First-principles data

SevenNet-l3i5 (machine-learned potential) predicts that cubic AlIrMnTa (F4̄3m, cubic) has a longitudinal wave velocity of the polycrystalline aggregate of 4.029 km/s, a transverse acoustic velocity v_T in polycrystalline form of 1.256 km/s and an elastic-constant Debye temperature T_D of 174.8 K.
HSEsol predicts that an atomically thin sheet of ordered Sb₂S₁.₅Se₀.₅Te (remark: doubtful) has an EA of 4.50 eV.
vdW-DF-C09 gives antimony substituting for molybdenum (Sb_Mo) in trigonal ordered W₀.₅Mo₀.₅S₀.₅Se₁.₅ (P3m1, trigonal) (1 out of 4) (remark: doubtful) a net magnetic moment of the simulation cell (spin only) of 0.029 μ_B and a largest atomic spin magnetic moment of 0.008 μ_B.
HSE06@PBE predicts that trigonal AlGaInP₃(112̄0) (P3m1, trigonal) (thickness t = 4.0 Å) has a calculated electronic band gap of 2.75 eV.
DFT-LDA predicts that a neutral vacancy on the chromium sublattice (V_Cr) in cubic Laves phase Cr₂Nb (periodic cell with 24 atoms) (remark: doubtful) has a mean density of states in a window of roughly ±0.4 eV centred on E_F of 1.089 states/eV per atom.
DFT (PBEsol) gives trigonal ordered Si₀.₅Ge₀.₂₅Sn₀.₂₅(112̄0) (P3m1, trigonal) (4.1 Å slab, dangling bonds saturated with H) an EA of 3.02 eV.
HSE03 predicts that orthorhombic WTiO₅(100) (Pmn2₁, orthorhombic) (thickness t = 3.8 Å) has an EA of 3.90 eV.
PET-OMAD-S (machine-learned potential) gives a neutral vacancy on the nickel sublattice (V_Ni) in NiAs-type nickel(II) telluride (P6₃/mmc, hexagonal) (+0.5% biaxial (0001) strain, 32-atom supercell, Te-rich conditions) a formation enthalpy of -0.39 eV.